DFT results

* Be5CdO6 [Cm]: HSEsol calculated band gap 4.1 eV